Calculated properties

According to rVV10, C6H4BCl3N2Se (space group C2/m) (6 GPa) has a min. optical phonon freq. at Γ (imag. as negative) of 74.18 cm-1.
According to DFT-r2SCAN, Mg2Si (space group Fm-3m) (uniaxially strained by +2.4% along [111]) has a min. optical phonon freq. at Γ (imag. as negative) of 256.6 cm-1.
At the PET-OMat-S (machine-learned potential) level, La2Co3RuGe4 (space group P-4m2) shows a min. optical phonon freq. at Γ (imag. as negative) of 84.08 cm-1.
At the DFT-PBEsol level, Hf2NbIn (space group Cmcm) shows a min. optical phonon freq. at Γ (imag. as negative) of 63.01 cm-1.
According to MACE-MPA-0 (machine-learned potential), Hf5Al2C3 (space group R-3m) has a min. optical phonon freq. at Γ (imag. as negative) of 45.90 cm-1.
At the PET-OMat-S (machine-learned potential) level, BaCo2Ga2 (space group I4/mmm) shows a min. optical phonon freq. at Γ (imag. as negative) of 85.55 cm-1.
According to PET-OMat-S (machine-learned potential), BaZnBiH (space group P3m1) has a min. optical phonon freq. at Γ (imag. as negative) of 78.91 cm-1.
According to EAM (force field), Ag7Pt2 (space group I4/mmm) has a min. optical phonon freq. at Γ (imag. as negative) of 30.09 cm-1.
According to rVV10, C18H14O2Se2 (space group P-1) has a min. optical phonon freq. at Γ (imag. as negative) of 43.36 cm-1.
According to DFT-r2SCAN, MgSc2Fe (space group P4/mmm) (+1% biaxial strain in the (001) plane) has a min. optical phonon freq. at Γ (imag. as negative) of 138.3 cm-1.
According to MACE-MPA-0 (machine-learned potential), Ga6N2P3Sb (space group Pm) has a min. optical phonon freq. at Γ (imag. as negative) of 47.44 cm-1.
According to DFT-PBEsol, Ba2ZrSnO6 (space group P4/mmm) has a min. optical phonon freq. at Γ (imag. as negative) of 83.37 cm-1, an ε_∞ (isotropic average) of 4.769, a n_∞ (orientational average) of 2.184 and a birefringence Δn (n_e − n_o) of 0.005.
According to DFT-PBEsol, K2LiBi (space group Cmcm) has a min. optical phonon freq. at Γ (imag. as negative) of 44.90 cm-1.
At the DFT-PBEsol level, Zr3CuP (space group Cmcm) shows a min. optical phonon freq. at Γ (imag. as negative) of 69.63 cm-1.
At the PET-OMAD-S (machine-learned potential) level, Ca2Ag (space group I4/mmm) shows a min. optical phonon freq. at Γ (imag. as negative) of 108.9 cm-1.
According to DFT-PBEsol, YCoGe (space group P63/mmc) has a min. optical phonon freq. at Γ (imag. as negative) of 46.84 cm-1.
At the PET-OMat-S (machine-learned potential) level, CaPb4Te5 (space group I4/m) shows a min. optical phonon freq. at Γ (imag. as negative) of 30.09 cm-1.
At the DFT-HSE06 level, Co5GaAl4 (space group P4/mmm) shows a min. optical phonon freq. at Γ (imag. as negative) of 105.2 cm-1.
According to rVV10, Cu2RhBr6 (space group R-3) has a min. optical phonon freq. at Γ (imag. as negative) of 40.24 cm-1.
According to DFT-r2SCAN, RbUO3Cl (space group P21/m) (uniaxially strained by +2% along [100]) has a min. optical phonon freq. at Γ (imag. as negative) of 38.89 cm-1, an ε_∞ (isotropic average) of 3.299 and a n_∞ (orientational average) of 1.816.
At the DFT-r2SCAN level, a 2D sheet of TaSSe (uniaxial strain ε_xx = +1%, x ∥ shortest lattice vector) shows a min. optical phonon freq. at Γ (imag. as negative) of 160.2 cm-1.
At the DFT-PBEsol level, Au6CdPb (space group Pmm2) shows a min. optical phonon freq. at Γ (imag. as negative) of 26.04 cm-1.
At the MACE-MPA-0 (machine-learned potential) level, Sr2Y2O2S3 (space group C2/m) shows a min. optical phonon freq. at Γ (imag. as negative) of 82.19 cm-1.
According to EAM (force field), Fe8CoNi (space group P3m1) has a min. optical phonon freq. at Γ (imag. as negative) of 30.01 cm-1.
According to PET-OMat-S (machine-learned potential), B2 AgCd (+0.75% (001) biaxial strain) has a min. optical phonon freq. at Γ (imag. as negative) of 119.1 cm-1.
According to DFT-PBEsol, Rb2Hg3Pb2S8 (space group P-1) has a min. optical phonon freq. at Γ (imag. as negative) of 21.66 cm-1.
According to MACE-MPA-0 (machine-learned potential), AgAlTe2 (space group Pna21) has a min. optical phonon freq. at Γ (imag. as negative) of 29.13 cm-1.
According to MACE-MPA-0 (machine-learned potential), HgAl4P4Te (space group R3m) has a min. optical phonon freq. at Γ (imag. as negative) of 24.30 cm-1.
At the PET-OMat-S+D3(BJ) (machine-learned potential) level, C7H6N4S (space group P-1) (1.5 GPa) shows a min. optical phonon freq. at Γ (imag. as negative) of 59.04 cm-1.
According to HSE12s, Sr2Pd4ZnSi3 (space group P-4m2) has a min. optical phonon freq. at Γ (imag. as negative) of 66.05 cm-1.
At the EAM (force field) level, TiCu2Al (space group P63/mmc) shows a min. optical phonon freq. at Γ (imag. as negative) of 71.56 cm-1.
According to PET-OMat-S (machine-learned potential), Ni6AlGaSi4 (space group P6/mmm) has a min. optical phonon freq. at Γ (imag. as negative) of 89.39 cm-1.